Simulation summary

## HfO2(-111) (monoclinic, hydroxylated, 2.3 terminal OH nm⁻² + 2.3 bridging OH nm⁻²), surface Hf atom (bonded to 6 O, and to N of the adsorbate; 1.5 Å below the adsorbate-free surface's top heavy atom) beside intact adsorbed SiMe2(NMe2)2, coverage = 0.76/nm2
r²SCAN ΔSCF on r²SCAN+rVV10 geometries results
remark: its lab check passed, but had no case like this; less sure for a transition metal in a compound
Hf 4f7/2 CLS relative to the substrate component: 0.24 eV
Hf 4f7/2 initial-state shift vs. the substrate line: 0.23 eV
final-state contribution to the Hf 4f7/2 core-level shift relative to the substrate peak: 0.01 eV